{"formula": "PtPbTe", "sg": "P2_13", "case": "hydrogen interstitial", "xc": "r2SCAN meta-GGA", "binding energy of a single interstitial H atom [eV]": -0.29, "partial atomic volume of a single added H atom [Å3]": 6.2, "Δμ_tot of the cell upon incorporation of a single H atom [Bohr magnetons]": 0.00}
{"formula": "Ge7Si9(1-31) slab", "sg": "P1", "xc": "r2SCAN meta-GGA", "remark": "may be polar", "surface energy per unit area [J/m²]": 1.44}
{"formula": "Sn27Pd27Zr26", "sg": "F-43m", "xc": "r2SCAN meta-GGA", "shear modulus G [GPa]": 54, "Young modulus [GPa]": 140}
{"formula": "AlIr3FeLi", "sg": "P3m1", "xc": "r2SCAN meta-GGA", "shear modulus G [GPa]": 123, "Young modulus [GPa]": 311}
{"formula": "Al23GeB8N32", "sg": "P1", "xc": "r2SCAN meta-GGA", "ρ_calc [g cm⁻³]": 3.29, "crystal binding energy relative to isolated atoms [eV per atom]": 5.80}
{"formula": "BeMgSe2", "sg": "I-42d", "xc": "HSE06 hybrid DFT", "calculated minimum direct band gap [eV]": 3.65}
{"formula": "TiBa3O5", "sg": "I4/mcm", "xc": "HSE06 hybrid DFT", "calculated VBM–CBM gap [eV]": 4.17}
{"formula": "CaBa2CsGe4", "sg": "Pmmn", "xc": "r2SCAN meta-GGA", "shear modulus G [GPa]": 17, "Young modulus [GPa]": 42}